Ru(CH3)Cl3(ads) on RuAl(100) with Al termination by rev-vdW-DF2 -> shortest bond from adsorbate Ru to surface Al 2.48 Å, shortest bond from adsorbate C to surface Al 2.40 Å, shortest bond from adsorbate Cl to surface Al 2.25 Å, Ru-C bond length within the adsorbate 2.10 Å, C-H bond length within the adsorbate 1.11 Å, longest Ru-Cl bond length within the adsorbate 2.52 Å